First-principles data

An O atom (bonded to 1 In and 2 Ga; 2.73 Å from the defect) at an O vacancy holding one H (charge -1; as H on metal; the missing O was bonded to 2 In and 2 Ga; nearest metals Ga at 2.0 Å, In at 2.2 Å, In at 2.4 Å, Ga at 2.5 Å and Ga at 3.3 Å) in In-Ga-O in the amorphous phase (In:Ga at. ratio 3:1) was studied in LAK on r2SCAN geometries (remark: such values missed their lab check; a learned potential made the glass; it may ionize in a larger cell; metals trap two of the electrons, and in HSE06 such forms are almost never as stable as charge +1; includes a lasting rearrangement of the glass), where its ¹⁷O QCC (C_Q) equals 3.66 MHz.

the gas-phase dissociation RhCp(PH3) → Rh(PH3) + Cp was studied in PBE0-D3(BJ)//ωB97X-D3(BJ) (remark: not checked against measurements; a ground state's spin is unsure), where its BDE(0 K) equals 2.88 eV.

Within LDA, perovskite SrTiO3 with 1 Mg substituting for Ti and 1 O vacancy per 8 formula units (lowest in energy of the configurations tested, no applied stress, space group Pm, referred to pseudocubic axes a ≤ b ≤ c) (remark: the same calculation in PBEsol on the r2SCAN+rVV10 structure missed its lab check) is found to have an optical dielectric constant along the a axis of 5.70, an ion-clamped dielectric constant along b of 5.69 and a high-frequency dielectric constant along c of 5.73.

The point defect Mn_{Cu} in copper dialuminide [I4/mcm] was studied in optB86b-vdW on r2SCAN geometries, where its atomic magnetic moment of manganese equals 1.80 μB.

Within ωB97M-V//PBE0-D3(BJ), the gas-phase reaction Ir(EtCp)(chd) → Ir(chd) + EtCp (chd: 1,3-cyclohexadiene) (remark: not checked against measurements) is found to have a bond dissociation enthalpy at 298 K of 532.2 kJ mol⁻¹, a Gibbs free energy of reaction at 298 K and 1 bar of 466 kJ mol⁻¹, a Gibbs free energy of reaction at 500 K and 1 bar of 420 kJ mol⁻¹ and a Gibbs free energy of reaction at 700 K and 1 bar of 374 kJ mol⁻¹.

the reaction Ru(acac)2(CO)2* → Ru(acac)2(CO)* + CO* on Al-terminated RuAl(100) precovered with 1.9 acac per nm² (1.61 nm² cell, acac: acetylacetonate) was studied in rev-vdW-DF2 (remark: the barrier may be too high, as the path starts above the reactants' lowest state; the saddle has no imaginary mode on a rigid slab), where its Ru–C distance in the transition state, breaking bond equals 3.04 Å, its Q_ads^TS (Bader, net) equals -3.81 e and its change in forward activation energy on including zero-point energy equals -0.04 eV.

Within HISS, N on O's site in amorphous In-Ga oxide (In:Ga = 1:1) (at an O site originally bonded to Ga at 1.88 Å, Ga at 1.90 Å, In at 2.18 Å) (remark: a learned potential made the glass; not checked against measurements, and a related check on crystals missed; a single hole may be bound too weakly; one site in one model; may include the glass's own relaxation) is found to have a (+/0) thermodynamic transition level below the conduction band edge of 0.38 eV, a (0/-) thermodynamic transition level below the conduction band edge of 1.27 eV, a (+/0) thermodynamic transition level above the valence band edge of 3.16 eV and a (0/-) thermodynamic transition level above the valence band edge of 2.27 eV.

Within LDA, w-AlN:Cr with Cr at 8.33% of cation sites (σ = 0, Al44Cr4N48 SQS (one configuration), lowest path found for P reversal of 48 f.u., no constraint on the path) (remark: not checked against measurements) is found to have a switching barrier Eb of 86.9 meV per formula unit.

Within ωB97M-V//ωB97X-D3(BJ), the electron-induced dipolar dissociation of gaseous C2HF5 into F⁻ and CHF2CF2⁺ (parent molecule: pentafluoroethane) (remark: not checked against measurements) is found to have a thermochemical threshold at 0 K of 10.85 eV.

a stack of amorphous HfO2 between Pt(111) electrodes was studied in HSE06 (remark: one small model of the interface; run without spin), where its areal Bader electron transfer to the metal gate (positive = gate gains electrons) equals 0.76 per nm².

Within r2SCAN ΔSCF, a Zn atom (neighbours O at 1.93, 1.95, 1.98 and 2.00 Å; nearest metal Ga at 2.72 Å) in reduced-density amorphous InGaZnO4 (ρ = 5.53 g cm⁻³) (quenched structure 7, no defects) (remark: not checked against measurements; a learned potential made the glass) is found to have an EB(Zn 2p) − ⟨EB(Zn 2p, defect-free film)⟩ of 0.04 eV.

Within HSE06, Nb on Hf's site in monoclinic HfO2 [P21/c] (net spin 0 μB at charge +1 and 1 μB at charge 0) (remark: such energies were too low in their lab check) is found to have an Eem for electron capture at q = +1 (vertical, if radiative) of 1.03 eV and a vertical photoionization energy for electron emission from charge state 0 of 2.88 eV.